Simulation summary

Task: estimate the DFT-HSE06 result for monoclinic ordered FeSi₀.₅Ge₀.₅ in P2₁ (remark: doubtful: it includes the strain energy of another functional's geometry).
Answer: energy of mixing from FeSi and FeGe in the P213 structure 36.87 meV/atom